Simulation summary

According to rev-vdW-DF2//r2SCAN+rVV10, the reaction O-H* + Ni(dmap)2 → O-Ni(dmap)* + Hdmap (Ni(dmap)2 = bis(1-dimethylamino-2-propoxo)nickel) at a full inhibitor layer of (dimethylamino)trimethylsilane (bound by SiMe3(NMe2) + H* → SiC3H9* + C2H7N; 2.8 per nm²) on a-SiO2 with an OH site density of 4.1 sites/nm² (supercell area of 1.45 nm²) (remark: not checked against measurements; from a constrained structure, not a true saddle; its electronic state is in doubt; one patch of a glass that a learned potential made; the slab has a lower form) has a transition-state energy relative to the separated reactants of 3.00 eV and a ΔE‡ shift of the TS level by the inhibitor (inhibited − uninhibited, best site on each) of 4.31 eV. According to rev-vdW-DF2//r2SCAN+rVV10, the reaction [C6H6N]* + HfCl4 → Cl* + [C6H6N]HfCl3 at a full inhibitor layer of aniline (bound by aniline → C6H6N* + ½ H2; 3.5 per nm²) on W(110)-(2×1)-O (0.5 ML, threefold hollow sites) (supercell area of 1.70 nm²) (remark: not checked against measurements; from a constrained structure, not a true saddle; the top may be a constrained point on the way into the layer) has a transition-state energy relative to the separated reactants of 1.23 eV. According to rev-vdW-DF2//r2SCAN+rVV10, the reaction Ru(tmm)(CO)3 → Ru(tmm)(CO)2* + CO (Ru(tmm)(CO)3 = tricarbonyl(trimethylenemethane)ruthenium) at a full inhibitor layer of ethanol (bound by EtOH + OH* → C2H5O* + H2O; 4.5 per nm²) on hydroxylated m-ZrO2(-111) with 4.5 × 10¹⁴ bridging OH/cm² (supercell area of 1.33 nm²) (remark: not checked against measurements; a higher saddle may lie on the way; from a constrained structure, not a true saddle; the constraint may raise the top) has a transition-state energy relative to the separated reactants of 3.09 eV, a surface reaction barrier starting from the adsorbed state of 3.47 eV and a ΔE‡ shift of the TS level by the inhibitor (inhibited − uninhibited, best site on each) of 2.17 eV. At the rev-vdW-DF2//r2SCAN+rVV10 level, the reaction [C4H9S]* + Hf(NMe2)4 → NMe2* + [C4H9S]Hf(NMe2)3 (Hf(NMe2)4 = tetrakis(dimethylamido)hafnium) at a full inhibitor layer of butanethiol (bound by BuSH + OH* → C4H9S* + H2O; 5.5 per nm²) on hydroxylated wurtzite ZnO(0001), with 5.6 bridging OH per nm² (1.44 nm² cell) (remark: not checked against measurements; from a constrained structure, not a true saddle; the polar slab has an unscreened field) shows a transition-state energy relative to the separated reactants of 6.86 eV and a surface reaction barrier starting from the adsorbed state of 7.34 eV.